Q: What does HSE06-D3(BJ)//r²SCAN+rVV10 give for the etch step (*Si)3Si(CH3) + H2O(g) + H2O(g) → (*Si)2Si(CH3)(OH) + *SiH + H2O(g) (H2O breaking the Si-Si back bond, with a second H2O as the proton's relay) on CH$_{3}$-terminated Si(111) (one CH$_{3}$ per top-layer Si) (1.15 nm² supercell) (remark: not checked against measurements)?
A: The co-adsorption energy of the two reactant molecules (negative if bound) is -0.46 eV, the relative energy of the separated products (separated reactants = 0) is 0.94 eV, the ΔE (separated reactants → adsorbed products) is 0.64 eV and the desorption energy of the gas-phase product is 0.30 eV.

Q: What does HSE06-D3(BJ)//r²SCAN+rVV10 give for the etch step (*O)Si(CH3)3 + HF(g) + NH3(g) → (*O)SiF(CH3)2 + CH4(g) + NH3(g) (HF replacing CH3, with NH3 as the proton's relay) on α-cristobalite SiO2(101) with 2.4 OSiMe3 and 2.4 OH per nm² (1.63 nm² cell) (remark: not checked against measurements)?
A: The co-adsorption energy of both molecules before reaction (negative if bound) is -1.42 eV, the ΔE$_{r}$ from isolated reactants to desorbed products is -1.71 eV, the ΔE (separated reactants → separated products, best site) is -1.88 eV and the ΔE$_{rxn}$ (separated reactants → adsorbed products, before desorption) is -2.37 eV.